Computed values

Compound	Case	Theory	Remark	Result
reaction in water in which the HO2⁻ anion oxidizes the Ge–H bond of the Ge cluster model Ge(GeH3)3-H	concerted oxidation with 3 additional explicit waters, etchant concentration 1 mol L⁻¹	LC-ωPBE-D3(BJ)/SMD//B3LYP-D4	this method missed its lab check; the change with temperature is unreliable; ωB97M-V's barriers for Ge and SiGe are far above those from measured etch rates	log10(k_Eyring/s⁻¹) per bond at 80 °C with 1 mol/L etchant -10.8
wet-etch step in which aqueous HF2⁻ breaks the Si-H bond in silicon native oxide (modeled as the cluster Si(OSiH3)(SiH3)2-H)	3 additional explicit water molecules, 1 M etchant, associative mechanism	r2SCAN-D4/SMD//B3LYP-D4	this method missed its lab check; the change with temperature is unreliable; rough, as its top isn't a saddle	log10(k_Eyring/s⁻¹) per bond at 80 °C with 1 mol/L etchant -1.4
the aqueous cleavage of the Si-O bond of SiH-O at a corner of the cage Si4O6, whose other corners bear H (a cluster model of hydrogen silsesquioxane) by HF2⁻	3 further explicit waters, etchant at 1 mol/L, associative path	PBE0-D3(BJ)/SMD//B3LYP-D4	this method missed its lab check; the change with temperature is unreliable; rough, as its top isn't a saddle	log10(k_Eyring/s⁻¹) per bond at 80 °C with 1 mol/L etchant 6.5
aqueous-phase Ti–O bond scission by HF + H3O⁺ in the TiO2 model cluster Ti(OH)2F-OTi(OH)3	3 additional explicit water molecules, 1 M preassociated etchant, incoming ligand binds to the metal first	PBE0-D3(BJ)/SMD//B3LYP-D4	this method missed its lab check; the change with temperature is unreliable; the metal has fewer neighbors than in many solids, so may react far more easily than its film; the metal may hold too few waters; ωB97M-V's barriers on metals are below measured ones; forms with a further bridge, which can be much lower, were left out	lg(k/s⁻¹) per bond from Eyring theory at 80 °C and c(preassociated etchant) = 1 mol/L 4.5